Computed values

Si₀.₅Ge₀.₅(100)(2×1) surface with one chlorine atom bonded to each end of every dimer, surface Si atom (bonded to Cl, Si and Ge, and to 2 O of the adsorbate; 1.3 Å below the adsorbate-free surface's top heavy atom) beside reacted H2O2 (split into 2 × OH (on Si)), θ = 0.82 nm⁻² by r2SCAN+rVV10 (remark: one random arrangement of the alloy; other products may be lower) → interatomic distance between bonded Si and Cl atoms 2.16 Å, Si-Si bond distance 2.41 Å, interatomic distance between bonded Si and Ge atoms 2.48 Å, distance from Si to the nearest O atom of the adsorbate 1.66 Å, length of the longest silicon–oxygen bond to the adsorbed species 2.06 Å
(2×1)-reconstructed Si(100) surface with each dimer atom capped by one Cl, surface Si atom (bonded to Cl and 2 Si, and to B of the adsorbate; 1.9 Å below the adsorbate-free surface's top heavy atom) beside reacted BH3 (inserted into a surface Si-Si bond), θ = 0.85 nm⁻² by r2SCAN+rVV10 (remark: other products may be lower) → interatomic distance between bonded Si and Cl atoms 2.06 Å, Si-Si bond distance 2.34 Å, Si–B bond length to the adsorbate 2.00 Å